DFT results

TaAgTlKSe4 in I222 was studied in HSE06 (remark: without LO-TO splitting), where its top zone-centre optical mode equals 269 cm-1.